Cu6NbVSe8 [P-42m, tetragonal] was studied in r2SCAN meta-GGA, where its total magnetic moment per atom equals 0.00 Bohr magnetons per atom.
NbRh [P4/mmm] was studied in GGA-PBE, where its bulk elastic modulus equals 223 GPa.
Sr2CdAs2 [Cmc21, orthorhombic] was studied in HSE06 hybrid DFT, where its theoretical band gap equals 1.20 eV.
Within r²SCAN+rVV10, pyrite-type SnO2 [Pa-3, cubic] is found to have an E_form of -1.87 eV per atom. When SnO2 (tetragonal, P42/mnm) is measured, the formation enthalpy is -580.7 kJ/mol (298 K).
Within r²SCAN+rVV10, CsLa2I5 [I4/mcm, tetragonal] is found to have a total magnetic moment per atom of 0.00 Bohr magnetons per atom.
Within r²SCAN+rVV10, chalcopyrite MgSiP2 [I-42d, tetragonal] is found to have a total magnetic moment per atom of 0.00 Bohr magnetons per atom.
Within r2SCAN meta-GGA, HfNbF3 [Pmmm] is found to have a bulk elastic modulus of 71 GPa.
Within r²SCAN+rVV10, K2BiBr6 [P21/c, monoclinic] is found to have a highest magnetic moment on any atom of 0.09 Bohr magnetons and a magnetization of 0.00 T.
Within r2SCAN meta-GGA, Ca3Mn2P2F4 [I4/mmm, tetragonal] is found to have a ρ of 3.58 g/cm³, a decomposition energy ΔEd (compound minus competing phases) of -41 meV/atom and an energy of cohesion of 4.87 eV per atom.
Cr3ReB2 [Fdd2] was studied in r2SCAN meta-GGA, where its V/N equals 10.0 A^3/atom.
Sc2InCl4F3 [P2/m, monoclinic] was studied in r²SCAN+rVV10, where its V/N equals 23.1 A^3/atom.
Within r2SCAN meta-GGA, LiCuF4 [P21/c, monoclinic] is found to have a clamped-ion permittivity ε∞ computed with the r2SCAN functional of 4.27.
chalcopyrite CuAlS2 [I-42d, tetragonal] was studied in r2SCAN meta-GGA, where its shear modulus equals 38 GPa and its Young's modulus E equals 100 GPa.
FeRh3 [I4/mmm, tetragonal] was studied in r2SCAN meta-GGA, where its V/N equals 13.5 A^3/atom.
Within r2SCAN meta-GGA, Mg2TcO4 [Imma, orthorhombic] is found to have a ρ of 4.49 g/cm³ and an energy of cohesion of 5.41 eV per atom.
PrB6 [Pm-3m, cubic] was studied in GGA-PBE, where its E_form equals -0.48 eV per atom.